First-principles data

According to hybrid DFT (HSE06), triclinic C₁₂H₁₀Dy₂O₁₆ (#2) (remark: 4f levels left out) has a calculated E_gap of 4.7 eV.

According to DFT (r2SCAN), orthorhombic B4 Eu2 Rh5 (#69) has a local magnetic moment on Eu of 6.69 μB.

At the DFT (r2SCAN) level, Ni9Al2As (P4/mmm) shows an elastic stiffness C11 of 299 GPa, an elastic stiffness C12 of 155 GPa, an elastic stiffness C13 of 156 GPa, an elastic stiffness C33 of 300 GPa, an elastic stiffness C44 of 126 GPa and an elastic stiffness C66 of 133 GPa.

According to DFT (r2SCAN), monoclinic Cu3 Pd1 Zr4 (#8) has a real part of the dielectric constant at a wavelength of 633 nm of -7.2 and an imaginary part of the dielectric constant at a wavelength of 633 nm of 20.

According to DFT (r2SCAN), tetragonal Cr1 Tc5 Ti4 (#123) has a 3d orbital population per Ti atom (occupied states) of 2.9, a barycentre of the filled part of the Ti 3d band referenced to the Fermi energy of -1.91 eV, a 3d orbital population per Cr atom (occupied states) of 5.1, a barycentre of the filled part of the Cr 3d band referenced to the Fermi energy of -2.50 eV, a 4d orbital population per Tc atom (occupied states) of 6.2 and a barycentre of the filled part of the Tc 4d band referenced to the Fermi energy of -2.28 eV.

At the DFT (r2SCAN) level, orthorhombic Ga4 Rh1 Zr1 (#63) shows an unscreened free-carrier plasma energy ħω_p of 4.02 eV, a smallest eigenvalue of the unscreened plasma frequency tensor of 2.81 eV, a lowest plasmon frequency of 15.09 eV, an absorptance averaged over the solar spectrum in the opaque limit of 41 %, a visible transmittance T_vis at a film thickness of 10 nm of 17 % and a width of the hyperbolic region of 0.00 eV.

At the DFT (r2SCAN) level, CaPt2B (P6222) shows a shear modulus of 44.7 GPa, a modulus of elasticity of 122 GPa, a transverse contraction ratio of 0.36, a mass density of 11.3 g/cm^3, a bulk modulus of 145 GPa and an A^U of 0.11.

At the r2SCAN+rVV10 level, Rb2CaCl3F (Immm) shows a hole effective mass along the a axis of 1.5 mₑ, a hole eff. mass (b direction) of 6.7 mₑ and a hole mass parallel to the c-axis of 12 mₑ.

At the GW (G0W0 from r2SCAN) level, orthorhombic Mg1 Se2 Zn1 (#31) shows a calculated E_gap of 3.6 eV.

According to r2SCAN+U, hexagonal Co3 O8 Te1 (#186) has a 2p orbital population per O atom (occupied states) of 4.9 and an occupied O 2p band centre relative to the VBM of -3.38 eV.

According to r2SCAN+rVV10, CuPdCl4 (P-1) has a volume per atom of 22 Å^3/atom.

At the DFT (r2SCAN) level, tetragonal Co1 Ir3 Sc2 Si4 (#115) shows a small-sphere absorption in water over the 400–700 nm range of 17 μm²/μm³ and a small-sphere absorption in water over the 700–1350 nm range of 5.5 μm²/μm³.